ZrTa6C7 in R-3m, -0.75% biaxial strain in the (0001) plane by PET-OMat-S (machine-learned potential) -> cell volume per atom 11.3 Å³/atom
HgAl3 in P-6m2 by PBEsol -> cell volume per atom 18.0 Å³/atom